Computed values

| crystal | symmetry | case | theory | mean outward relaxation of the nearest neighbours around the defect [Å] | maximum atomic displacement in the host lattice [Å] |
|---|---|---|---|---|---|
| Ga6P4AsSb | P3m1 | neutral P vacancy (site 4 of 4), 36-atom cell | DFT-r2SCAN | -0.199 | 0.418 |